YCuMnGe2 (I-4m2), +0.75% uniaxial strain along [110] / DFT-PBEsol / softest optical mode frequency at q = 0 (negative if unstable) 103.9 cm-1
zinc-blende BeSe (F-43m), +1.5% biaxial strain in the (001) plane / DFT-PBEsol / softest optical mode frequency at q = 0 (negative if unstable) 495.9 cm-1 / Tr(κL)/3 at 300 K 100.8 W/m·K / 300 K lattice thermal conductivity (LTC) transverse to the c axis 101.6 W/m·K / lattice contribution to the c-axis thermal conductivity at 300 K 99.17 W/m·K / isotopically pure lattice thermal conductivity κ_pure at 300 K, averaged over x, y and z 241.2 W/m·K
Nb2VAu (Ama2) / SevenNet-0 (machine-learned potential) / softest optical mode frequency at q = 0 (negative if unstable) 76.56 cm-1
Hf3S2Se2Te2 (P3m1), -0.75% biaxial strain in the (0001) plane / r2SCAN+D3(BJ) / softest optical mode frequency at q = 0 (negative if unstable) 16.56 cm-1
Pb₂CGe (#42) / DFT-PBEsol / softest optical mode frequency at q = 0 (negative if unstable) 39.83 cm-1
ordered Cd₀.₅Zn₀.₅S (#31) / DFT-PBEsol / softest optical mode frequency at q = 0 (negative if unstable) 48.22 cm-1 / mean high-frequency relative permittivity 6.288 / directionally averaged long-wavelength refractive index 2.508
Cu₄TiLi (#216), on the lattice of LiZrCu4 / DFT-HSE06 / softest optical mode frequency at q = 0 (negative if unstable) 72.67 cm-1
Heusler Co₂MnSi (#225) / AM05 / softest optical mode frequency at q = 0 (negative if unstable) 268.4 cm-1
D022 VNi3 (I4/mmm), +1.12% shear strain between [100] and [001] / DFT-r2SCAN / softest optical mode frequency at q = 0 (negative if unstable) 212.6 cm-1
Al₂V₆C (#71) / DFT-r2SCAN / softest optical mode frequency at q = 0 (negative if unstable) 77.53 cm-1
ZnAl3 (I4/mmm) / SevenNet-0 (machine-learned potential) / softest optical mode frequency at q = 0 (negative if unstable) 96.37 cm-1
Ti₃VC₄ (#139) / DFT-HSE06 / softest optical mode frequency at q = 0 (negative if unstable) 256.4 cm-1